DFT results

Compound, Case, Functional, Remark, Result
SiH4 adsorbed on Si-terminated CoSi2(111) precovered with 16.1 Si per nm², 1.12 nm² cell, r2SCAN+rVV10//rev-vdW-DF2, the same calculation in rev-vdW-DF2 missed its lab check on clean surfaces, E_ads (negative if bound) -0.20 eV; adsorption energy relative to that on the clean surface (positive = destabilized) 0.01 eV
adsorbed ZnF2 on Rh(111), -, r2SCAN+rVV10//rev-vdW-DF2, "the same calculation in rev-vdW-DF2 missed its lab check; some starts fell apart, so it may be short-lived; the slab's lower magnetic state isn't used", "E_ads (negative if bound) -1.68 eV; ΔE_f (vs. Zn(s), HF(g), H2(g)) -1.10 eV"
"ClF3-adsorbed α-cristobalite SiO2 (101) surface, 4.9 single silanol groups/nm²", "intact molecule, surface coverage 0.61 nm^-2", r2SCAN+rVV10, "this method missed its lab check; at best metastable, as a reacted form is lower in r2SCAN+rVV10", adsorption energy E_ads (negative = exothermic) -0.70 eV
"acetylacetone (enol) adsorbed on Ge(100)-(2×1), with one Cl on each dimer atom", "intact molecule, surface coverage 0.78 nm^-2", rev-vdW-DF2//r2SCAN+rVV10, not checked against measurements, adsorption energy E_ads (negative = exothermic) -0.36 eV
2-butyne adsorbed on bare Cu(111), "intact molecule, surface coverage 1.14 nm^-2", vdW-DF2, the same calculation in r2SCAN+rVV10 missed its lab check, adsorption energy E_ads (negative = exothermic) -0.10 eV
fluorinated m-ZrO2(-111) (18.0 F/nm²) with adsorbed ClF3, "intact molecule, surface coverage 0.75 nm^-2", rev-vdW-DF2//r2SCAN+rVV10, "not checked against measurements; partly dissociated, with a bond stretched by over 18%; the surface is metastable, as it has a lower form; a bond of the surface opens", adsorption energy E_ads (negative = exothermic) -0.72 eV
Ir(acac)(CO)2 adsorbed on Ir(111) precovered with 7.4 O per nm², "1.61 nm² cell, acac: acetylacetonate", rev-vdW-DF2, this method missed its lab check on clean surfaces, E_ads (negative if bound) -1.46 eV; adsorption energy relative to that on the clean surface (positive = destabilized) 1.53 eV
SiH3(NMe2) adsorbed on bare β-Ga2O3(010), "intact molecule, surface coverage 0.73 nm^-2", HSE06-D3//r2SCAN+rVV10, "not checked against measurements; the surface is metastable, as it has a lower form; at best metastable, as a reacted form is lower in r2SCAN+rVV10", adsorption energy E_ads (negative = exothermic) -2.58 eV
"H2S/GaP(110), clean surface", "intact molecule, surface coverage 0.80 nm^-2", HSE06-D3//r2SCAN+rVV10, the same calculation in r2SCAN+rVV10 missed its lab check, adsorption energy E_ads (negative = exothermic) -1.05 eV
"MoO2Cl2/fluorinated rutile-SnO2(110) (F_t 4.7 nm⁻², F_br 4.7 nm⁻²)", "intact molecule, surface coverage 0.78 nm^-2", ωB97M-V//r2SCAN+rVV10, "not checked against measurements; depends on the slab's thickness; at best metastable, as a reacted form is lower in r2SCAN+rVV10", adsorption energy E_ads (negative = exothermic) -0.62 eV
"EtSH adsorbed on hydroxylated bixbyite Y2O3(111), with 3.1 bridging OH per nm²", "intact molecule, surface coverage 0.52 nm^-2", r2SCAN+rVV10, "not checked against measurements; at best metastable, as a reacted form is lower in r2SCAN+rVV10", adsorption energy E_ads (negative = exothermic) -0.84 eV
SiBr2 adsorbed on Mo(111), -, rev-vdW-DF2, this method missed its lab check, "E_ads (negative if bound) -3.71 eV; ΔE_f (vs. HBr(g), SiH4(g), H2(g)) -3.93 eV"
Cl2 on Si(110) whose top Si atoms each carry one H, "intact molecule, surface coverage 0.80 nm^-2", HSE06-D3//r2SCAN+rVV10, "not checked against measurements; at best metastable, as a reacted form is lower in r2SCAN+rVV10", adsorption energy E_ads (negative = exothermic) -0.22 eV
Ir(Me-amd)(CO)2 adsorbed on Si-terminated IrSi(011) (axes b < a < c), "Me-amd: N,N'-dimethylacetamidinate", optB88-vdW//rev-vdW-DF2, the same calculation in rev-vdW-DF2 missed its lab check, "E_ads (negative if bound) -3.42 eV; formation energy referenced to solid Ir and gas-phase CH4, NH3, H2O and H2 5.32 eV"
"BMe3 adsorbed on hydroxylated α-Al2O3(0001), with 15.3 bridging OH per nm²", "intact molecule, surface coverage 0.73 nm^-2", ωB97M-V//r2SCAN+rVV10, not checked against measurements, adsorption energy E_ads (negative = exothermic) -0.60 eV
Mo(C6H6)2 on am-HfO2 with a surface OH concentration of 6.7×10¹⁴ cm⁻², "intact molecule, surface coverage 0.84 nm^-2", RPBE-D3//r2SCAN+rVV10, "not checked against measurements; one small patch, and a learned potential made the glass", adsorption energy E_ads (negative = exothermic) -1.20 eV